Simulation summary

InHf4Sn2N3 (R-3m), neutral In vacancy, In-rich
functional: DFT-r2SCAN
ΔEf: 1.19 eV

Rb2PtH4 (P42/mnm, #136)
functional: DFT-r2SCAN
bulk elastic modulus: 16 GPa

LiGa2AsS2 (I-4m2, #119)
functional: r2SCAN+rVV10
ΔHf: -0.90 eV per atom

K2Mo2O7 (potassium dimolybdate) (C2/m, #12), (110) surface plane
functional: DFT-r2SCAN
surface energy γ: 0.19 J m⁻²

ErSc4SbAs4 (I4/m, #87)
functional: DFT-r2SCAN
G: 54 GPa
E: 135 GPa

LiCa4B3N6 (Im-3m, #229)
functional: r2SCAN+rVV10
remark: with most of the surface rearranged
weighted surface energy of the Wulff shape: 1.28 J m⁻²
area fraction of the dominant facet family in the Wulff shape: 99 %
Wulff shape flatness: 1
elongation of the equilibrium morphology: 1
sphericity of the equilibrium crystal shape: 0.95
formation energy of a 5 nm nanoparticle: -1.258 eV per atom

La12Cu11AuO36 (P-1)
functional: DFT-r2SCAN
D_calc: 7.43 g cm⁻³
signed distance to the hull of all other phases (positive above): 26 meV atom⁻¹
cohesive energy: 5.49 eV per atom
DOS(EF): 0.06 per eV per atom

Pd16B3(111) surface (C2/c, #15)
functional: DFT-r2SCAN
E_vac − EF: 4.64 eV

Hf10Nb6C15 (Im-3m)
functional: DFT-r2SCAN
D_calc: 10.95 g cm⁻³
signed distance to the hull of all other phases (positive above): 22 meV atom⁻¹
cohesive energy: 7.91 eV per atom
DOS(EF): 0.21 per eV per atom

MgHg2CdGe2Si2P8 (P1, #1)
functional: DFT-r2SCAN
G: 40 GPa
E: 102 GPa

PmAl3 (R-3m, #166)
functional: DFT-r2SCAN
cell volume per atom: 20.4 A^3/atom

CsLaTe2 (R-3m)
functional: r2SCAN+rVV10
net magnetization: 0.00 μ_B/atom

NaNbTe2 (R3m, #160)
functional: DFT-HSE06
theoretical minimum direct band gap: 1.19 eV
bandgap calculated with spin–orbit coupling (SOC): 0.76 eV

antiperovskite Mg3AsN
functional: DFT-r2SCAN
cell volume per atom: 14.9 A^3/atom

Sr6Ti5O14(O2)2 (P21/c, #14)
functional: r2SCAN+U
D_calc: 4.93 g cm⁻³
signed distance to the hull of all other phases (positive above): 26 meV atom⁻¹

W2As4S7 (R3, #146)
functional: DFT-HSE06
theoretical bandgap energy: 2.00 eV